DFT results

Task: estimate the PET-MAD, on structures that it relaxed and DFT didn't result for the (110) surface of L12 LaSn3 [Pm-3m] (remark: on (110), N next to La, H to La and Sn).
Answer: barrier to splitting gaseous NH3 by a learned potential, which relaxed the structures 0.49 eV, barrier to splitting adsorbed NH3 by a learned potential, which relaxed the structures 1.27 eV, transition-state energy for splitting NH3 by a learned potential, which relaxed the structures 0.49 eV and energy of NH3's fragments side by side by a learned potential, which relaxed the structures -0.25 eV